First-principles data

Fe7GaAl4 (P-3m1), (0001) surface; r²SCAN; surface formation energy: 1.7 J m⁻²
Ca2YIr4Ge4 (calcium yttrium iridium germanide) (I-42m), (1 0 3) facet; r²SCAN (remark: perhaps lowered by a distortion); surface formation energy: 1.4 J m⁻²
HfZrTi2As2 (I4mm), (114) surface; r²SCAN; surface formation energy: 1.9 J m⁻²
MgTi4N5 (magnesium titanium nitride) (Immm), (0 1 0) facet; r²SCAN; surface formation energy: 1.4 J m⁻²
Li-Ba-Pb compound Li2BaPb3 (P6/mmm), (10-10) facet; GGA-PBEsol; surface formation energy: 0.5 J m⁻²
Tm-Cu-Al compound Tm6Cu16Al7 (Fm-3m), (1 0 0) facet; r²SCAN; surface formation energy: 1.6 J m⁻²
ordered Mg0.4Cd0.6Se (1 1 0) surface (Cmc21); r²SCAN; surface formation energy: 0.4 J m⁻²
iron monoboride (1 1 1) surface (Cmcm); r²SCAN; surface formation energy: 2.2 J m⁻²
Freon 116 (1 3 3) surface (C2/m); r2SCAN+rVV10; surface formation energy: 0.1 J m⁻²
Tm2Hg (Pnma), (012) surface; r2SCAN+rVV10; surface formation energy: 1.5 J m⁻²
La5AgSe8 (I-4), (110) surface; r2SCAN+rVV10; surface formation energy: 0.7 J m⁻²
Fe6BC (2 1 1) surface (Pmc21); r²SCAN; surface formation energy: 2.5 J m⁻²
SrNi2As2 (I4/mmm), (103) surface, no spin; r²SCAN; surface formation energy: 0.6 J m⁻²
dibarium magnesium disilicate (1 0 1) surface (P-421m); r²SCAN; surface formation energy: 0.9 J m⁻²
Ag2TeI4 (0 0 1) surface (C2/m); r2SCAN+rVV10 (remark: perhaps lowered by a distortion); surface formation energy: 0.2 J m⁻²
magnesium diazide (1 1 5) surface (Fddd); r²SCAN; surface formation energy: 0.1 J m⁻²
SrGa2Te4 (strontium gallium telluride) (Cccm), (0 1 1) facet; r2SCAN+rVV10; surface formation energy: 0.3 J m⁻²
Co6Si2B (P-62m), (21-30) surface; r²SCAN; surface formation energy: 2.4 J m⁻²
stannite GaZn2CuSe4 (0 0 1) surface (I-42m); r²SCAN; surface formation energy: 0.6 J m⁻²
wurtzite boron monophosphide (10-10) surface; r²SCAN; surface formation energy: 1.6 J m⁻²
Pd-Cu compound PdCu7 (Fm-3m), (1 1 1) facet; r²SCAN; surface formation energy: 1.6 J m⁻²
BaSnSb2 (barium tin antimonide) (I4/mcm), (1 1 2) facet; r2SCAN+rVV10; surface formation energy: 0.6 J m⁻²
Li-Mg-In compound LiMgIn (P3m1), (01-11) facet; r²SCAN; surface formation energy: 0.5 J m⁻²
Sn2Ga2Ca3SiO12 (1 0 0) surface (I41/acd); r²SCAN (remark: may be polar); surface formation energy: 1.6 J m⁻²
NiCr2Te4 (Fd-3m), (210) surface; r²SCAN; surface formation energy: 0.6 J m⁻²
Ca-Pd-Bi compound Ca2Pd2Bi (Fdd2), (0 1 1) facet; r²SCAN; surface formation energy: 0.7 J m⁻²
Zr3CdO (zirconium cadmium oxide) (Pm-3m), (1 1 0) facet; r²SCAN; surface formation energy: 1.7 J m⁻²
Bi2Si3O9 (P63/m), (0001) surface; r2SCAN+rVV10; surface formation energy: 0.7 J m⁻²
Nb-Mo compound Nb7Mo2 (Immm), (1 0 1) facet; r²SCAN; surface formation energy: 2.6 J m⁻²
Sc7P3 (scandium phosphide) (P63mc), (21-31) facet; r²SCAN; surface formation energy: 1.4 J m⁻²
ordered Mg0.5Hg0.25Zn0.25Se (1 1 0) surface (I-42m); r²SCAN; surface formation energy: 0.4 J m⁻²
Chevrel-phase Mo3S4 (21-31) surface; r²SCAN; surface formation energy: 0.5 J m⁻²